compound  symmetry  system  method  remark  formation energy relative to that of interstitial N next to a vacancy of Al [eV]
PtAl2  Fm-3m  N at a vacancy of Pt near Pt on Al's site  PBEsol  not checked against measurements  -0.78